Simulation summary

formula  space group  case  theory  result
BaSrTe2  P4/mmm  at 3 GPa  r2SCAN  lattice constant a 4.755 Å; cell length c 6.724 Å; crystal density 5.244 g/cc; ⟨d$_{NN}$⟩ 3.362 Å; smallest first-neighbour distance of strontium 3.362 Å; longest Sr–neighbour distance in the first coordination sphere 3.362 Å
K2RbSc3Te6  Cm  -  r2SCAN  lattice constant a 7.447 Å; unit-cell edge length b 12.90 Å; cell length c 8.701 Å; crystal density 4.413 g/cc; ⟨d$_{NN}$⟩ 3.098 Å; lattice parameter β (conventional cell) 106.6 degrees